First-principles data

compound; space group; case; functional; result
WSSe; P-6m2; -; optB88-vdW; volume 19.8 Å³ per atom
LuZn3PAs2; P-6m2; -0.5% uniaxial strain along [0001]; LDA; mean electron effective mass 0.10 electron masses
TaMoSe4 (tantalum molybdenum selenide); -; isolated sheet, -2% uniaxial strain in its plane, at right angles to a shortest lattice vector; LDA (VWN); density of states within about 0.2 eV of the Fermi level 0.584 states/eV per atom
cubic In2Ge2O7; -; at 6 GPa; PBEsol; mean electron effective mass 0.20 electron masses